Computed values

Task: estimate the PBE result for a (11-20)-oriented CGeSiSn surface [R3m] (5.7 Å thick).
Answer: work function φ 4.77 eV

Task: estimate the PBE+U result for a (110)-oriented chromium(III) tantalate surface [I4<sub>1</sub>md] (9.3 Å thick).
Answer: maximum site-projected spin moment 2.938 μB

Q: What does PBE give for the (11-20) surface of LiScTe2 [R3m] (4.6 Å film)?
A: The E<sub>vac</sub> − E<sub>VBM</sub> is 5.59 eV.

Q: What does PBE+D3(BJ) give for a neutral Sn<sub>i</sub> center in Se<sub>4</sub>SnTi [P3m1] (24-atom simulation cell)?
A: The maximum site-projected spin moment is 0.061 μB.